Calculated properties

PbHg3TeSe3 (space group Cm) by PBEsol → modulus of rigidity (Hill average) 9.15 GPa, polycrystalline Young's modulus (Hill) 22.77 GPa, Hill-averaged Poisson ratio 0.244, longitudinal sound speed in the polycrystalline material 1.815 km s⁻¹, polycrystalline transverse sound velocity 1.056 km s⁻¹
Cu1 V2 (space group P21/m, no. 11) by PET-MAD-S 1.6 (machine-learned potential) → modulus of rigidity (Hill average) 48.79 GPa, polycrystalline Young's modulus (Hill) 133.2 GPa, Hill-averaged Poisson ratio 0.365, longitudinal sound speed in the polycrystalline material 5.618 km s⁻¹, polycrystalline transverse sound velocity 2.593 km s⁻¹, Debye temperature (elastic) 373.6 K